DFT results

r2SCANh gives Cu4SiAs2P6 (space group P-1) a calculated least direct gap of 1.81 eV and a density of 4.62 g/cm³.
r2SCAN gives NbNi6Sb (space group Pmm2) a formation energy of -0.1 eV/atom.
r2SCAN gives FeNi3Be4 (space group P4/mmm) a largest atomic moment of 2.36 μB, a magnetisation of 0.36 T, a size of the spin polarisation at Fermi level of 11 % and a lead of parallel spins over the best other order of 5.7 meV per magnetic atom.
r2SCAN gives GdPdPb (space group P-62m) a formation energy of -0.8 eV/atom.